First-principles data

Within r2SCAN molecular dynamics, the recoil ejection of TiH from the surface of initially clean TiN(100) with 5.6 H atoms added per nm² (TiH launched outward along the surface normal with 8.847 eV, all its atoms moving at one velocity, 4 Ti-N and 1 Ti-H surface bonds, Ti 2.19 Å below the highest atom, 0.71 nm² cell at 0 K, single run) is found to have a TiH displacement along the outward normal at t = 102.74 fs of 3.51 Å and a TiH displacement along the outward normal at t = 131.24 fs of 4.02 Å.